Formula; Case; Theory; Remark; Result
unmodified copper (100); ordered monolayer of the phosphonic acid C11H25O3P (R-PO(OH)2 → RPO3H* + ½ H2, R = undecyl), 3.94 × 10¹⁴ molecules/cm², 1 per cell; optB88-vdW on rev-vdW-DF2 geometries; "this kind of calculation missed its lab check; such changes were mostly too negative; noisy by about 0.05 eV"; work function shift ΔΦ on coating -1.34 eV
bare α-Al2O3(0001); ordered monolayer of the amine C12H27N (R-NH2 → RNH2*, R = dodecyl), 5.11 molecules per nm², 1 per cell; BEEF-vdW on rev-vdW-DF2 geometries; "this kind of calculation missed its lab check; such changes were mostly too negative"; work function shift ΔΦ on coating (vacuum-level step, excluding band bending) -3.71 eV